Computed values

Q: What does HSE give for TbSb₂O₄Cl [P4/mmm, tetragonal] (remark: 4f levels left out)?
A: The calculated band-gap energy is 1.69 eV.

Task: estimate the r2SCAN+rVV10 result for BaAu₂SiSeS₃ [P1, triclinic].
Answer: calculated band-gap energy 1.09 eV

Task: estimate the r²SCAN result for LaNiAl₂ [Cmcm, orthorhombic].
Answer: calculated band-gap energy 0.00 eV

Task: estimate the r²SCAN result for Sc₃Pt₇Si₄ [C2/m, monoclinic].
Answer: calculated band-gap energy 0.00 eV

Task: estimate the HSE result for AmGe₂VO₇ [C2, monoclinic].
Answer: calculated band-gap energy 2.83 eV

Q: What does r²SCAN give for FrTa(PO₄)₂ [C2/m, monoclinic]?
A: The calculated band-gap energy is 3.94 eV.

Task: estimate the HSE result for Sr₂EuReO₆ [C2/m, monoclinic].
Answer: calculated band-gap energy 0.32 eV

Task: estimate the r²SCAN result for SrAu₄Ge₂ [C2/m, monoclinic].
Answer: calculated band-gap energy 0.00 eV

Q: What does HSE give for CaCu₂O₄ [Pbcm, orthorhombic]?
A: The calculated band-gap energy is 2.16 eV.

Task: estimate the GW (G0W0@r2SCAN) result for kyawthuite (bismuth antimonate) [C2/c, monoclinic].
Answer: calculated band-gap energy 4.64 eV

Q: What does HSE give for CsLiSnAs2 [C2/m]?
A: The calculated band-gap energy is 0.72 eV.

Q: What does r²SCAN give for Ti₅MnCo₆ [Cmmm, orthorhombic]?
A: The calculated band-gap energy is 0.00 eV.

Task: estimate the GW (G0W0@r2SCAN) result for Y₂MnCrO₆ [P2₁/c, monoclinic].
Answer: calculated band-gap energy 1.99 eV

Task: estimate the GW (G0W0@r2SCAN) result for Ca₂ZrTiO₆ [P2₁/c, monoclinic].
Answer: calculated band-gap energy 5.05 eV

Q: What does HSE give for C₆H₄B₂Cl₆N₂Se [C2/c, monoclinic]?
A: The calculated band-gap energy is 2.61 eV.

Task: estimate the HSE result for K₂CuVS₄ [Fddd, orthorhombic].
Answer: calculated band-gap energy 2.29 eV